{"formula": "initially unpassivated silicon (111), 2×2 adatom model with rest atoms, after adsorbing 10.4 iodine atoms per nm²", "case": "removal of one surface atom as SiI2(g), in-plane supercell area: 1.53 nm2", "xc": "rev-vdW-DF2//r2SCAN+rVV10", "remark": "not checked against measurements; a rebuilt layer, which a real surface needn't reach; an upper bound", "lowest removal energy found among the sites, with any ligands supplied by the surface [eV]": 2.71}